Relaxed structures from a DFT study of a Si vacancy near the interface of Al2O3 on 4H-SiC(0001)

They can include metastable forms and reference structures, such as a clean host or a free molecule. Learned potentials proposed many of the starting structures, and made any amorphous part.

A periodic cell (Al50C75H4O81Si74, net moment 2 μB), relaxed in r2SCAN:
284
Lattice="11.0974 0 0 -0.4268 11.0892 0 0.2194 0.2714 24.2736" pbc="T T T"
C 8.156 0.8 0.115
C 10.306 3.088 0.224
C 7.293 3.751 0.202
C 4.261 4.444 0.166
C 6.46 6.661 0.215
C 0.418 8.216 0.191
C 5.56 9.632 0.176
C 0.038 0.098 0.28
C 5.153 1.526 0.306
C 3.411 7.523 0.285
C 8.652 8.918 0.263
C 2.568 10.484 0.275
C 2.193 2.343 0.366
C 1.274 5.244 0.374
C 9.441 5.987 0.418
Si 6.462 0.272 0.79
Si 8.585 2.528 0.781
Si 5.587 3.28 0.833
Si 4.718 6.196 0.759
Si 6.868 8.407 0.783
Si 8.98 10.691 0.845
Si 0.439 1.848 0.875
Si 7.71 5.457 0.888
Si 1.681 7.027 0.859
Si 3.901 9.219 0.9
Si 0.853 9.905 0.868
Si 3.47 1.082 0.972
Si 2.619 4.064 0.991
Si 10.686 4.751 1.047
Si 9.896 7.708 0.977
C 6.449 0.317 2.714
C 8.581 2.542 2.717
C 5.583 3.29 2.743
C 4.716 6.244 2.701
C 6.886 8.457 2.707
C 9.007 10.688 2.746
C 3.454 1.079 2.819
C 0.475 1.823 2.772
C 2.6 4.044 2.84
C 7.713 5.49 2.776
C 1.73 6.988 2.768
C 9.865 7.725 2.833
C 3.87 9.226 2.774
C 0.896 9.944 2.764
C 10.7 4.762 2.878
Si 5.165 7.969 3.349
Si 1.738 0.577 3.408
Si 9.852 1.325 3.382
Si 6.874 2.051 3.351
Si 3.894 2.811 3.428
Si 8.977 4.259 3.42
Si 5.999 5.019 3.377
Si 3.027 5.781 3.406
Si 8.144 7.223 3.392
Si 2.165 8.713 3.402
Si 10.284 9.461 3.406
Si 7.298 10.186 3.361
Si 4.326 10.933 3.403
Si 0.893 3.533 3.453
Si 0.043 6.5 3.454
C 1.743 0.584 5.3
C 9.854 1.335 5.282
C 6.867 2.067 5.263
C 3.886 2.809 5.315
C 0.895 3.541 5.331
C 8.99 4.284 5.307
C 6.003 5.033 5.28
C 3.026 5.777 5.301
C 0.041 6.504 5.331
C 8.145 7.241 5.284
C 5.158 7.983 5.261
C 2.167 8.718 5.296
C 10.287 9.468 5.296
C 7.296 10.199 5.265
C 4.313 10.94 5.293
Si 6.447 0.346 5.894
Si 3.452 1.077 5.92
Si 0.464 1.814 5.929
Si 8.567 2.565 5.908
Si 5.599 3.308 5.909
Si 2.604 4.049 5.933
Si 10.704 4.777 5.939
Si 7.711 5.523 5.918
Si 4.732 6.268 5.916
Si 1.746 6.998 5.943
Si 9.851 7.743 5.921
Si 6.867 8.476 5.888
Si 3.873 9.214 5.909
Si 0.896 9.951 5.933
Si 9.004 10.697 5.9
C 6.444 0.356 7.803
C 3.448 1.083 7.806
C 0.468 1.817 7.811
C 8.565 2.581 7.791
C 5.606 3.326 7.8
C 2.605 4.056 7.816
C 10.703 4.785 7.822
C 7.716 5.542 7.807
C 4.731 6.279 7.808
C 1.742 6.997 7.83
C 9.849 7.753 7.802
C 6.869 8.489 7.766
C 3.863 9.226 7.801
C 0.901 9.949 7.825
C 9.007 10.7 7.782
Si 8.157 0.852 8.404
Si 5.159 1.597 8.409
Si 2.18 2.331 8.436
Si 10.278 3.051 8.428
Si 4.316 4.55 8.438
Si 9.424 6.035 8.445
Si 6.437 6.78 8.435
Si 8.565 8.985 8.422
Si 5.581 9.711 8.393
Si 10.717 11.176 8.443
Si 7.308 3.83 8.457
Si 1.313 5.271 8.467
Si 3.445 7.504 8.457
Si 0.457 8.224 8.457
Si 2.596 10.461 8.484
C 8.341 0.908 10.234
C 5.535 9.544 10.216
C 5.013 1.76 10.251
C 2.191 2.351 10.317
C 10.284 3.042 10.304
C 4.322 4.554 10.333
C 9.43 6.053 10.322
C 6.434 6.804 10.326
C 8.564 8.994 10.316
C 10.738 11.155 10.335
C 7.331 3.869 10.388
C 1.302 5.256 10.378
C 3.423 7.503 10.359
C 0.452 8.207 10.35
C 2.592 10.476 10.431
Si 0.483 1.808 10.903
Si 8.573 2.573 10.946
Si 9.007 10.696 10.943
Si 5.647 3.346 10.975
Si 2.616 4.061 10.968
Si 10.655 4.774 10.965
Si 7.744 5.641 11.031
Si 4.743 6.297 10.956
Si 1.722 6.973 10.984
Si 9.83 7.762 10.97
Si 6.871 8.531 10.953
Si 3.894 9.238 10.989
Si 0.889 9.896 11.021
Si 3.462 1.131 11.072
H 0.535 1.779 12.373
H 4.744 6.271 12.443
O 10.438 4.68 12.538
O 3.474 1.467 12.635
O 8.539 2.454 12.59
O 5.653 3.267 12.609
O 2.778 4.116 12.629
O 7.766 5.978 12.619
O 1.762 6.914 12.632
O 9.641 7.931 12.619
O 6.796 8.654 12.632
O 4.147 9.287 12.586
O 9.083 10.731 12.571
O 6.48 0.576 12.711
O 0.808 9.611 12.651
Al 5.615 10.069 13.205
Al 4.099 2.889 13.553
Al 8.027 7.506 13.581
Al 6.89 2.131 13.67
Al 9.417 3.912 13.747
Al 10.137 9.375 13.748
Al 9.634 0.965 13.832
Al 1.775 8.318 13.836
Al 2.555 5.321 14.004
O 10.454 2.514 14.168
O 10.559 11.026 14.435
O 7.771 3.702 14.558
O 8.58 8.964 14.636
O 2.549 9.81 14.606
O 8.088 0.974 14.734
O 5.225 2.011 14.68
O 3.94 4.352 14.754
O 2.788 6.962 14.769
O 0.258 8.462 14.835
Al 1.193 11.003 14.87
O 2.101 1.6 15.046
O 1.274 4.469 15.02
O 5.427 10.122 15.034
O 9.786 5.125 15.079
Al 0.776 2.719 15.168
O 7.647 6.796 15.238
Al 7.955 5.074 15.695
Al 3.86 9.495 15.857
Al 6.736 11.128 15.854
Al 0.135 5.429 16.017
Al 4.703 1.389 16.197
Al 8.132 8.353 16.262
Al 4.461 4.347 16.432
Al 2.862 7.088 16.53
O 0.611 10.547 16.602
O 10.956 2.292 16.688
O 4.565 7.902 16.744
Al 0.37 8.517 16.681
O 6.245 4.335 16.751
O 1.001 6.78 16.75
O 3.539 11.005 16.82
O 6.355 1.293 16.911
O 2.343 8.776 16.892
O 7.416 9.981 16.988
O 4.052 2.742 17.164
O 9.683 8.381 17.177
O 8.863 5.002 17.325
O 3.275 5.47 17.299
Al 0.278 0.816 17.547
Al 6.837 2.879 17.665
O 0.32 4.615 17.655
O 7.281 7.396 17.72
Al 2.033 10.392 17.745
Al 10.009 3.496 17.764
O 8.511 2.529 18.061
Al 5.611 7.725 18.167
O 1.912 1.028 18.292
Al 1.843 5.164 18.396
Al 8.634 6.42 18.358
Al 3.264 2.11 18.604
O 0.553 8.98 18.628
O 9.71 11.171 18.591
Al 7.096 10.251 18.735
O 5.523 9.413 18.89
Al 9.888 9.017 18.999
O 2.341 3.532 19.211
O 10.572 2.618 19.294
O 6.157 3.41 19.341
O 2.702 9.965 19.293
Al 9.15 1.408 19.401
O 9.803 7.184 19.431
O 4.589 1.144 19.462
O 5.339 6.416 19.493
O 7.352 0.76 19.581
O 8.182 9.257 19.648
O 1.69 6.415 19.684
Al 4.302 10.426 19.665
O 8.111 5.472 19.776
Al 1.783 8.404 19.807
Al 6.453 5.069 19.924
Al 0.969 2.848 20.128
Al 5.918 2.002 20.437
O 3.369 8.116 20.61
Al 9.415 6.258 20.93
O 1.506 1.354 21.008
Al 4.42 6.869 21.024
O 10.201 9.652 20.981
O 9.6 1.105 21.205
O 0.667 4.186 21.204
Al 1.5 5.813 21.424
Al 8.501 9.16 21.435
O 4.502 10.312 21.429
O 1.366 9.104 21.5
Al 10.725 11.323 21.474
O 4.411 2.542 21.585
O 3.416 5.464 21.598
O 11.014 6.839 21.737
O 8.277 7.369 21.738
O 7.192 2.318 21.789
O 6.417 5.118 21.774
O 5.713 7.856 21.837
O 9.236 4.677 22.022
Al 3.015 9.33 22.034
O 7.248 10.333 21.982
Al 2.964 1.442 22.108
Al 8.243 0.92 22.376
Al 7.642 3.939 22.507
Al -0.017 8.53 22.497
Al 5.729 9.572 22.487
Al 3.941 4.06 22.601
Al 6.86 6.761 22.561
Al 10.833 4.215 22.741
O 2.752 10.969 23.026
O 0.397 0.385 23.129
O 3.524 8.07 23.136
O 9.349 9.158 23.129
O 2.596 2.822 23.163
O 1.222 5.266 23.223
H 5.345 1.79 23.486
H 9.716 6.309 23.605

A periodic cell (Al50C75H4O81Si74, charge -2), relaxed in r2SCAN:
284
Lattice="11.0974 0 0 -0.4268 11.0892 0 0.2194 0.2714 24.2736" pbc="T T T"
C 8.157 0.799 0.113
C 10.307 3.087 0.222
C 7.293 3.75 0.201
C 4.261 4.443 0.164
C 6.461 6.659 0.213
C 0.417 8.214 0.191
C 5.56 9.63 0.174
C 0.038 0.097 0.28
C 5.153 1.525 0.305
C 3.41 7.522 0.283
C 8.652 8.916 0.264
C 2.568 10.484 0.273
C 2.192 2.343 0.366
C 1.274 5.245 0.376
C 9.441 5.986 0.418
Si 6.462 0.271 0.796
Si 8.586 2.527 0.786
Si 5.587 3.279 0.838
Si 4.718 6.196 0.765
Si 6.868 8.405 0.789
Si 8.981 10.689 0.85
Si 0.439 1.847 0.881
Si 7.71 5.456 0.893
Si 1.682 7.027 0.865
Si 3.901 9.217 0.903
Si 0.853 9.905 0.873
Si 3.47 1.081 0.974
Si 2.619 4.063 0.996
Si 9.896 7.707 0.983
Si 10.687 4.75 1.052
C 6.451 0.315 2.711
C 8.583 2.54 2.714
C 5.584 3.288 2.74
C 4.717 6.242 2.7
C 6.887 8.454 2.705
C 9.009 10.686 2.744
C 3.455 1.077 2.816
C 0.476 1.821 2.771
C 2.601 4.042 2.841
C 7.714 5.488 2.776
C 1.732 6.986 2.769
C 9.866 7.723 2.833
C 3.871 9.224 2.772
C 0.897 9.943 2.763
C 10.702 4.76 2.878
Si 1.739 0.576 3.418
Si 9.852 1.323 3.391
Si 6.875 2.049 3.359
Si 3.896 2.808 3.437
Si 8.979 4.257 3.429
Si 6.001 5.017 3.388
Si 3.029 5.779 3.416
Si 8.144 7.222 3.403
Si 5.166 7.968 3.36
Si 2.167 8.712 3.413
Si 10.285 9.459 3.416
Si 7.3 10.183 3.369
Si 4.327 10.931 3.411
Si 0.894 3.53 3.463
Si 0.044 6.499 3.463
C 1.746 0.582 5.301
C 9.856 1.332 5.283
C 6.87 2.064 5.256
C 3.889 2.805 5.315
C 0.898 3.538 5.333
C 8.992 4.282 5.307
C 6.005 5.03 5.28
C 3.029 5.773 5.303
C 0.044 6.501 5.333
C 8.146 7.239 5.287
C 5.16 7.981 5.263
C 2.171 8.716 5.298
C 10.29 9.466 5.297
C 7.299 10.194 5.259
C 4.314 10.937 5.288
Si 6.451 0.341 5.908
Si 3.458 1.072 5.936
Si 0.465 1.809 5.943
Si 8.566 2.56 5.923
Si 5.605 3.303 5.925
Si 2.609 4.044 5.946
Si 7.713 5.521 5.931
Si 4.736 6.266 5.931
Si 9.853 7.741 5.934
Si 6.868 8.477 5.91
Si 3.879 9.215 5.929
Si 0.898 9.948 5.947
Si 9.002 10.693 5.916
Si 10.706 4.774 5.952
Si 1.75 6.997 5.956
C 6.449 0.35 7.776
C 3.457 1.077 7.806
C 0.471 1.812 7.814
C 8.567 2.578 7.79
C 5.615 3.317 7.799
C 2.612 4.049 7.819
C 10.707 4.78 7.825
C 7.72 5.541 7.811
C 4.736 6.274 7.813
C 1.748 6.993 7.833
C 9.853 7.75 7.807
C 6.867 8.491 7.776
C 3.868 9.227 7.806
C 0.902 9.946 7.83
C 9.005 10.698 7.783
Si 8.146 0.848 8.442
Si 5.181 1.577 8.44
Si 2.191 2.318 8.449
Si 10.276 3.041 8.443
Si 8.561 8.987 8.431
Si 7.314 3.822 8.467
Si 4.329 4.537 8.452
Si 1.319 5.266 8.473
Si 9.426 6.031 8.454
Si 6.441 6.782 8.453
Si 3.455 7.506 8.473
Si 0.462 8.222 8.467
Si 5.584 9.725 8.454
Si 2.605 10.459 8.496
Si 10.711 11.171 8.457
C 8.298 0.902 10.238
C 5.077 1.704 10.249
C 5.535 9.598 10.245
C 2.192 2.336 10.323
C 10.291 3.047 10.313
C 4.336 4.543 10.339
C 9.435 6.051 10.326
C 6.443 6.789 10.34
C 8.557 8.992 10.316
C 10.735 11.149 10.343
C 7.344 3.862 10.389
C 1.309 5.251 10.377
C 3.421 7.491 10.365
C 0.456 8.202 10.359
C 2.597 10.47 10.431
Si 0.486 1.809 10.896
Si 8.573 2.534 10.924
Si 5.655 3.295 10.944
Si 6.83 8.557 10.927
Si 8.966 10.72 10.926
Si 3.508 1.139 11.043
Si 2.625 4.048 10.95
Si 10.663 4.769 10.96
Si 7.742 5.627 11.031
Si 4.742 6.287 10.951
Si 1.731 6.963 10.978
Si 9.823 7.768 10.96
Si 3.929 9.24 10.969
Si 0.899 9.905 11.009
H 0.531 1.772 12.368
H 4.732 6.26 12.441
O 10.464 4.694 12.541
O 3.493 1.48 12.621
O 8.564 2.447 12.594
O 5.675 3.258 12.595
O 2.78 4.117 12.619
O 7.79 5.959 12.629
O 1.773 6.89 12.642
O 9.643 7.937 12.616
O 6.787 8.635 12.63
O 4.118 9.253 12.593
O 9.094 10.732 12.567
O 0.821 9.613 12.652
O 6.505 0.563 12.892
Al 5.598 10.052 13.184
Al 4.117 2.913 13.515
Al 8.022 7.517 13.551
Al 6.894 2.132 13.677
Al 9.418 3.913 13.716
Al 10.131 9.399 13.714
Al 9.632 0.989 13.808
Al 1.791 8.341 13.806
Al 2.555 5.361 13.954
O 10.47 2.533 14.168
O 10.562 11.042 14.43
O 7.778 3.714 14.558
O 8.585 8.975 14.628
O 2.547 9.825 14.622
O 5.206 2.078 14.711
O 3.939 4.395 14.73
O 8.159 1.02 14.817
O 2.792 6.99 14.769
O 0.264 8.473 14.821
Al 1.188 11.008 14.85
O 1.291 4.484 15.013
O 2.1 1.596 15.08
O 9.792 5.133 15.074
O 5.415 10.087 15.056
Al 0.789 2.733 15.156
O 7.652 6.811 15.235
Al 7.977 5.091 15.666
Al 6.734 11.125 15.815
Al 3.859 9.498 15.857
Al 0.147 5.436 15.995
Al 4.684 1.389 16.188
Al 8.133 8.364 16.242
Al 4.453 4.341 16.402
Al 2.862 7.088 16.523
O 0.605 10.539 16.599
O 10.962 2.307 16.69
Al 0.37 8.524 16.651
O 6.227 4.338 16.756
O 0.998 6.785 16.75
O 4.556 7.893 16.762
O 3.532 11.005 16.839
O 6.338 1.28 16.909
O 2.341 8.774 16.905
O 7.411 9.983 16.978
O 4.037 2.745 17.164
O 9.683 8.386 17.172
O 8.852 5.004 17.318
O 3.268 5.467 17.295
Al 0.272 0.815 17.518
Al 6.827 2.874 17.633
O 0.309 4.626 17.648
Al 10 3.503 17.747
O 7.282 7.403 17.724
Al 2.024 10.389 17.745
O 8.501 2.533 18.052
Al 5.612 7.725 18.165
O 1.895 1.027 18.297
Al 8.632 6.422 18.345
Al 1.835 5.17 18.381
Al 3.25 2.109 18.593
O 0.549 8.985 18.634
O 9.709 11.187 18.584
Al 7.093 10.259 18.715
O 5.523 9.414 18.894
Al 9.884 9.017 18.98
O 2.329 3.534 19.206
O 10.549 2.644 19.301
O 6.159 3.407 19.336
O 2.695 9.971 19.302
Al 9.144 1.419 19.389
O 9.796 7.188 19.426
O 4.578 1.147 19.467
O 5.342 6.414 19.495
O 7.346 0.762 19.581
O 8.185 9.274 19.641
O 1.685 6.413 19.683
Al 4.299 10.43 19.657
O 8.113 5.472 19.771
Al 1.781 8.403 19.802
Al 6.456 5.064 19.913
Al 0.957 2.853 20.119
Al 5.92 2 20.425
O 3.37 8.112 20.603
Al 9.41 6.26 20.922
O 1.496 1.362 21.008
Al 4.422 6.866 21.021
O 10.202 9.657 20.985
O 9.594 1.108 21.201
O 0.665 4.186 21.207
Al 1.497 5.813 21.421
Al 8.502 9.164 21.428
O 4.503 10.307 21.424
Al 11.144 0.24 21.473
O 1.367 9.089 21.5
O 4.409 2.544 21.586
O 3.415 5.463 21.596
O 11.006 6.838 21.734
O 8.271 7.372 21.727
O 7.19 2.319 21.787
O 6.42 5.119 21.768
O 5.712 7.855 21.836
O 9.233 4.678 22.021
Al 3.015 9.328 22.029
O 7.246 10.333 21.98
Al 2.96 1.445 22.105
Al 8.24 0.921 22.376
Al 7.639 3.939 22.508
Al -0.02 8.529 22.5
Al 5.728 9.571 22.488
Al 3.938 4.059 22.604
Al 6.861 6.76 22.56
Al 10.832 4.221 22.745
O 2.748 10.969 23.017
O 0.392 0.383 23.127
O 3.524 8.068 23.132
O 9.345 9.152 23.127
O 2.591 2.824 23.161
O 1.222 5.272 23.222
H 5.346 1.789 23.485
H 9.716 6.309 23.604

A periodic cell (Al50C75H4O81Si74, charge -1, net moment 3 μB), relaxed in r2SCAN:
284
Lattice="11.0974 0 0 -0.4268 11.0892 0 0.2194 0.2714 24.2736" pbc="T T T"
C 8.162 0.8 0.116
C 10.313 3.088 0.226
C 7.299 3.752 0.204
C 4.267 4.444 0.168
C 6.467 6.661 0.216
C 0.424 8.216 0.192
C 5.566 9.632 0.178
C 0.044 0.099 0.282
C 5.159 1.527 0.308
C 3.417 7.524 0.287
C 8.659 8.918 0.266
C 2.574 10.485 0.276
C 2.199 2.344 0.368
C 1.28 5.246 0.377
C 9.447 5.987 0.419
Si 6.468 0.273 0.796
Si 8.591 2.528 0.786
Si 5.593 3.28 0.838
Si 4.724 6.197 0.764
Si 6.874 8.407 0.789
Si 8.987 10.691 0.849
Si 0.445 1.849 0.88
Si 7.716 5.457 0.892
Si 1.688 7.028 0.864
Si 3.907 9.22 0.904
Si 0.859 9.906 0.873
Si 3.476 1.083 0.976
Si 2.625 4.065 0.996
Si 9.903 7.709 0.981
Si 10.693 4.752 1.052
C 6.456 0.317 2.716
C 8.587 2.542 2.718
C 5.589 3.29 2.744
C 4.722 6.244 2.702
C 6.893 8.457 2.708
C 9.014 10.688 2.747
C 3.46 1.079 2.82
C 0.481 1.823 2.773
C 2.606 4.044 2.842
C 7.72 5.49 2.778
C 1.737 6.988 2.77
C 9.872 7.725 2.834
C 3.876 9.227 2.776
C 0.903 9.945 2.765
C 10.707 4.762 2.88
Si 1.744 0.578 3.415
Si 9.858 1.325 3.388
Si 6.88 2.051 3.359
Si 3.901 2.811 3.435
Si 8.984 4.259 3.427
Si 6.006 5.019 3.385
Si 3.034 5.781 3.413
Si 8.151 7.223 3.398
Si 5.171 7.97 3.356
Si 2.172 8.713 3.409
Si 10.291 9.461 3.412
Si 7.305 10.186 3.368
Si 4.333 10.934 3.41
Si 0.899 3.533 3.46
Si 0.05 6.5 3.46
C 1.749 0.585 5.302
C 9.86 1.334 5.284
C 6.873 2.067 5.264
C 3.892 2.809 5.317
C 0.902 3.541 5.334
C 8.997 4.283 5.309
C 6.01 5.033 5.281
C 3.033 5.776 5.304
C 0.049 6.503 5.333
C 8.153 7.24 5.287
C 5.166 7.984 5.263
C 2.175 8.718 5.298
C 10.296 9.467 5.298
C 7.303 10.199 5.266
C 4.319 10.941 5.295
Si 6.454 0.346 5.908
Si 3.458 1.078 5.932
Si 0.469 1.813 5.939
Si 8.572 2.563 5.918
Si 5.605 3.309 5.921
Si 2.612 4.048 5.943
Si 10.71 4.777 5.947
Si 7.718 5.522 5.926
Si 4.739 6.268 5.925
Si 9.859 7.742 5.929
Si 6.875 8.475 5.897
Si 3.882 9.215 5.918
Si 0.904 9.951 5.941
Si 9.011 10.695 5.908
Si 1.755 6.998 5.951
C 6.451 0.356 7.8
C 3.456 1.085 7.807
C 0.474 1.817 7.814
C 8.571 2.578 7.793
C 5.612 3.323 7.8
C 2.613 4.055 7.821
C 10.71 4.784 7.825
C 7.724 5.539 7.81
C 4.738 6.279 7.812
C 1.751 6.997 7.833
C 9.858 7.751 7.806
C 6.877 8.487 7.77
C 3.873 9.228 7.804
C 0.911 9.949 7.828
C 9.016 10.698 7.783
Si 8.162 0.844 8.413
Si 5.168 1.593 8.429
Si 2.187 2.328 8.449
Si 10.28 3.049 8.437
Si 6.445 6.778 8.443
Si 8.573 8.985 8.426
Si 5.594 9.716 8.402
Si 7.312 3.823 8.466
Si 4.326 4.548 8.451
Si 1.32 5.271 8.473
Si 9.43 6.032 8.452
Si 3.454 7.508 8.466
Si 0.466 8.226 8.464
Si 2.609 10.466 8.493
Si 10.726 11.175 8.45
C 8.348 0.899 10.235
C 5.032 1.748 10.246
C 5.547 9.546 10.222
C 2.179 2.352 10.325
C 10.279 3.049 10.309
C 4.328 4.566 10.342
C 9.434 6.053 10.326
C 6.443 6.797 10.333
C 8.572 8.993 10.318
C 10.751 11.155 10.34
C 7.332 3.862 10.391
C 1.306 5.262 10.379
C 3.428 7.515 10.363
C 0.46 8.212 10.356
C 2.606 10.485 10.434
Si 0.483 1.821 10.898
Si 8.573 2.568 10.937
Si 6.874 8.527 10.948
Si 9.02 10.703 10.936
Si 3.471 1.16 11.048
Si 5.636 3.334 10.954
Si 2.619 4.062 10.959
Si 10.661 4.774 10.963
Si 7.744 5.631 11.03
Si 4.739 6.299 10.953
Si 1.73 6.976 10.98
Si 9.837 7.763 10.967
Si 3.9 9.249 10.986
Si 0.906 9.909 11.016
H 0.519 1.782 12.37
H 4.74 6.283 12.442
O 10.452 4.686 12.541
O 3.479 1.477 12.626
O 8.552 2.448 12.592
O 5.665 3.262 12.599
O 2.781 4.122 12.625
O 7.78 5.97 12.623
O 1.773 6.909 12.636
O 9.65 7.933 12.619
O 6.803 8.644 12.633
O 4.148 9.28 12.59
O 9.1 10.727 12.57
O 0.822 9.618 12.654
O 6.506 0.559 12.765
Al 5.62 10.061 13.203
Al 4.112 2.898 13.53
Al 8.035 7.507 13.571
Al 6.891 2.12 13.656
Al 9.42 3.914 13.736
Al 10.139 9.389 13.733
Al 9.636 0.977 13.819
Al 1.785 8.328 13.823
Al 2.561 5.336 13.982
O 10.462 2.523 14.173
O 10.562 11.035 14.437
O 7.779 3.709 14.559
O 8.589 8.968 14.634
O 2.555 9.815 14.614
O 5.224 2.028 14.685
O 3.945 4.366 14.744
O 8.117 0.991 14.763
O 2.795 6.973 14.77
O 0.266 8.469 14.831
Al 1.195 11.004 14.857
O 1.287 4.474 15.019
O 5.431 10.112 15.046
O 2.104 1.596 15.066
O 9.794 5.131 15.079
Al 0.786 2.724 15.163
O 7.655 6.803 15.239
Al 7.969 5.081 15.682
Al 6.742 11.131 15.844
Al 3.867 9.498 15.857
Al 0.147 5.433 16.008
Al 4.7 1.39 16.189
Al 8.139 8.358 16.255
Al 4.462 4.346 16.419
Al 2.868 7.089 16.527
O 0.615 10.542 16.601
O 10.964 2.299 16.692
Al 0.376 8.522 16.669
O 6.241 4.338 16.754
O 1.005 6.783 16.751
O 4.568 7.899 16.751
O 3.544 11.005 16.829
O 6.352 1.291 16.913
O 2.349 8.775 16.9
O 7.421 9.985 16.987
O 4.051 2.744 17.162
O 9.689 8.385 17.177
O 8.861 5.002 17.324
O 3.278 5.47 17.298
Al 0.282 0.814 17.533
Al 6.838 2.88 17.651
O 0.32 4.622 17.654
O 7.287 7.401 17.724
Al 2.037 10.392 17.744
Al 10.01 3.5 17.758
O 8.511 2.53 18.058
Al 5.617 7.726 18.167
O 1.911 1.028 18.294
Al 1.844 5.168 18.39
Al 8.638 6.421 18.354
Al 3.263 2.11 18.598
O 0.557 8.981 18.632
O 9.717 11.18 18.589
Al 7.101 10.255 18.73
O 5.528 9.414 18.893
Al 9.893 9.017 18.992
O 2.341 3.533 19.208
O 10.565 2.633 19.301
O 6.163 3.41 19.34
O 2.705 9.969 19.298
Al 9.153 1.413 19.397
O 9.805 7.186 19.43
O 4.59 1.147 19.465
O 5.346 6.416 19.495
O 7.355 0.761 19.583
O 8.19 9.265 19.647
O 1.694 6.415 19.685
Al 4.306 10.429 19.663
O 8.117 5.473 19.776
Al 1.789 8.405 19.806
Al 6.459 5.068 19.922
Al 0.969 2.852 20.125
Al 5.924 2.002 20.434
O 3.376 8.116 20.608
Al 9.419 6.259 20.928
O 1.507 1.359 21.009
Al 4.427 6.869 21.024
O 10.208 9.655 20.985
O 9.603 1.107 21.205
O 0.673 4.187 21.208
Al 1.505 5.814 21.424
Al 8.508 9.163 21.434
O 4.509 10.311 21.428
O 1.373 9.098 21.501
Al 10.728 11.327 21.476
O 4.416 2.544 21.587
O 3.422 5.465 21.599
O 11.017 6.84 21.736
O 8.281 7.371 21.735
O 7.197 2.32 21.79
O 6.424 5.119 21.774
O 5.719 7.856 21.838
O 9.241 4.678 22.023
Al 3.021 9.331 22.034
O 7.253 10.334 21.983
Al 2.968 1.445 22.108
Al 8.247 0.921 22.378
Al 7.646 3.94 22.51
Al -0.012 8.53 22.5
Al 5.734 9.573 22.49
Al 3.946 4.061 22.605
Al 6.867 6.762 22.562
Al 10.839 4.218 22.745
O 2.756 10.97 23.024
O 0.401 0.386 23.13
O 3.531 8.071 23.136
O 9.354 9.156 23.13
O 2.6 2.824 23.164
O 1.228 5.27 23.224
H 5.351 1.79 23.488
H 9.722 6.309 23.606
